DFT results

La4SnBiN in Cmcm, No. 63, 119Sn Mössbauer spectroscopy / r2SCAN+rVV10 / chemical isomer shift of tin relative to SnO2 or CaSnO3 1.82 mm/s / quadrupolar splitting for Sn 0.34 mm/s / EFG Vzz (Sn) -3.83 ×10²¹ V/m² / η of the EFG at Sn 0.68
Hf3Mn2In3 in P-62m, No. 189 / r2SCAN meta-GGA / Hf spin moment magnitude (with SOC) 0.31 Bohr magnetons / Mn spin moment magnitude (with SOC) 3.25 Bohr magnetons / total spin magnetic moment with spin-orbit coupling 4.98 μB per formula unit
Cs4HfTe4 in I-42m, No. 121 / r2SCAN+rVV10 / heat of formation -1.25 eV atom⁻¹
EuEr2S4 in Pnma, No. 62 / r2SCAN meta-GGA (remark: 4f levels left out; 4f moments left out) / bandgap pressure coefficient αP -22.9 meV/GPa / calculated volume deformation potential of the band gap aV 1.48 eV / calculated change in the smallest direct energy gap per unit volumetric strain 1.48 eV / logarithmic volume derivative of the magnetic moment 0.03 / B 64.8 GPa